## BaPdF4 (I4/mcm, no. 140), under biaxial strain of -2.25% in the (110) plane
PET-OMat-S (machine-learned potential) results
average volume per atom: 17.7 Å^3/atom